Calculated properties

With r²SCAN, we obtain for Ta2NbMo3 in R-3m (on the lattice of Hf2NbMo3) a mean distance to the closest neighbouring atom of 2.834 Å and a mean distance between the tantalum site and the 16 closest atoms of 3.190 Å. With r2SCAN+D3(BJ), we obtain for C2H6S2 in P212121 (+4.5% shear strain between [100] and [010]) a mean distance to the closest neighbouring atom of 1.192 Å, a d_min(C–first shell) of 1.087 Å and a d_max from C to its first coordination shell of 1.092 Å. Calculations on CsNaTa2O6 in Amm2 with PBEsol (remark: doubtful) yield a mean distance to the closest neighbouring atom of 2.102 Å. With HSE06, we obtain for RaAg2SiS4 in I222 (+1.2% shear strain between [010] and [001]) a mean distance to the closest neighbouring atom of 2.374 Å, a d_min(Ag–first shell) of 2.527 Å and a d_max from Ag to its first coordination shell of 2.528 Å. With r²SCAN, we obtain for Pd2Cu7Sn3 in Imm2 (on the lattice of Ni2Cu7Sn3) a mean distance to the closest neighbouring atom of 2.611 Å and a mean distance between the palladium site and the 12 closest atoms of 2.698 Å. Calculations on CaAuGe2 in Cmcm (on the lattice of SrAuGe2) with r²SCAN yield a mean distance to the closest neighbouring atom of 2.757 Å and a mean distance between the calcium site and the 14 closest atoms of 3.426 Å. With r2SCAN+D3(BJ), we obtain for Hf3Te2Se in C2/m (on the lattice of Ti3Te2Se) a mean distance to the closest neighbouring atom of 2.720 Å and a mean distance between the hafnium site and the 9 closest atoms of 2.931 Å. Calculations on HgMn6Te7 in I-4m2 (on the lattice of HgZn6Te7) with r²SCAN yield a mean distance to the closest neighbouring atom of 2.668 Å and a mean distance between the manganese site and the 4 closest atoms of 2.665 Å. Calculations on ZrTa4Mo in Amm2 (+3% biaxial strain in the (010) plane, other dimensions held) with r²SCAN yield a mean distance to the closest neighbouring atom of 2.816 Å, a d_min(Ta–first shell) of 2.780 Å and a d_max from Ta to its first coordination shell of 3.659 Å. With PBEsol, we obtain for VFe2Pd6 in Fmmm (-3% uniaxial strain along [001], other dimensions held) (remark: doubtful) a mean distance to the closest neighbouring atom of 2.569 Å, a d_min(Pd–first shell) of 2.567 Å and a d_max from Pd to its first coordination shell of 2.811 Å. With rVV10, we obtain for VSn2PtSe8 in P3m1 (+1.6% uniaxial strain along [0001], other dimensions held) a mean distance to the closest neighbouring atom of 2.670 Å, a d_min(V–first shell) of 2.590 Å and a d_max from V to its first coordination shell of 2.617 Å. Calculations on Ti2Al2C3 in C2/m (+2.25% shear strain between [001] and [010]) with r²SCAN yield a mean distance to the closest neighbouring atom of 2.033 Å, a d_min(Ti–first shell) of 2.074 Å and a d_max from Ti to its first coordination shell of 2.212 Å.